First-principles data

[r2SCAN+rVV10] C12H11ClO4S in P-1, #2: distance to the next valence band = 0.19 eV
[DFT (r2SCAN)] AgCdPu in P-6m2, #187: interband ε2 (3 eV) = 14, interband ε2 (5 eV) = 4.7
[DFT (r2SCAN)] HfNbMoIr in F-43m: mean Bader charge (Hf) = 1.52 e, mean Bader charge (Nb) = 1.08 e, mean Bader charge (Mo) = -0.52 e, mean Bader charge (Ir) = -2.08 e
[r2SCAN+rVV10] Au3Sb2Sn2 in C2/m, #12: mean Bader charge (Au) = -0.70 e, mean Bader charge (Sn) = 0.68 e, mean Bader charge (Sb) = 0.36 e